We ran LAK on Si on the Ru sublattice in an amorphous Al2O3 stack with Ru(0001) electrodes on both sides (at interface 1 in the electrode's terminating plane, bound to 1 O + 9 Ru, defect density 10.5×10¹³ per cm²) (remark: one site in one model) and found that its Bader charge of the Si atom is 0.96 e. We ran TASK on V_Ga close to the coherent Al0.5Ga0.5N/GaN(0001) heterointerface, Al0.5Ga0.5N strained to GaN (depth 1.6 Å in Al0.5Ga0.5N from interface 1, GaN Ga-face (0001) contacting Al0.5Ga0.5N, bonded to 4 N) (remark: one site in one model; one charge is only metastable; the defect moves or rebonds away from this site; a broken-symmetry spin state; the same calculation in HSE06 missed its lab check) and found that its transition level above valence band of GaN (+2/+1) is -0.41 eV. When perovskite SrZrO3 with 1 Ce for Zr in 8 formula units (stress-free, space group P-1, pseudocubic axes a ≤ b ≤ c, single domain at 0 K and fixed strain) is calculated with DFT (PBEsol) (remark: the same calculation in r2SCAN+rVV10 missed its lab check), the mean static permittivity is 37.9, the static permittivity along a is 42.4, the static permittivity along b is 35.0 and the static permittivity along c is 36.3. We ran rev-vdW-DF2 with spin-orbit coupling on a bilayer of H-WSeTe (Se-W-Te from the bottom) in AbA CaC stacking (registry given bottom first, anions in caps) (remark: not checked against measurements) and found that its calculated band gap is 0.5 eV.